With r2SCAN with HSE06 band edges, we obtain for the point defect Si$_{\mathrm{Ga}}$ in Ga$_4$O$_8$Ti (space group C2/m, #12) (site 4i at 0.46 0 0.29, in the growth that favours it most) (remark: further charges may be stable) a formation energy with the Fermi level at midgap of -1.14 eV.
With r2SCAN+rVV10, we obtain for a (100) slab of Bi$_5$Nb$_3$O$_{15}$ (space group Pnc2, #30) (terminated by half a plane of Bi, with 2 O beneath, from the bulk band edges) an electron affinity of 3.20 eV.
Calculations on the point defect Hf$_{\mathrm{Si}}$ in HfNa$_2$O$_7$Si$_2$ (space group P$\bar{1}$, #2) (site 2i at 0.19 0.56 0.66) with DD-RSH-CAM yield a double acceptor level (2−/−) above E$_v$ of 8.23 eV and a double acceptor level (2−/−) below E$_c$ of 0.56 eV.
With HSE06 hybrid DFT, we obtain for O vacancy in SnTe3O8 (space group Ia-3) (site 16c at 0.17 0.17 0.17) (remark: further charges may be stable) a transition level (0/2+) above E$_v$ of 2.79 eV and a transition level (0/2+) below E$_c$ of 1.87 eV.